Simulation summary

| crystal | symmetry | system | functional | remark | carbon-13 contact hyperfine coupling [MHz] | anisotropic ¹³C HFC A_aniso (A∥ = A_iso + 2A_aniso) [MHz] |
|---|---|---|---|---|---|---|
| C | Fd-3m | S on C's site next to Si on C's site, charge -1, spin 1/2, about Cs symmetry, nucleus: C with 4 C at 1.53 to 1.59 Å, 4.55 Å from the atom with the most spin | r2SCAN on HSE06 geometries | in a test radical the isotropic part was over 25% off the all-electron value | 58.2 | -0.33 |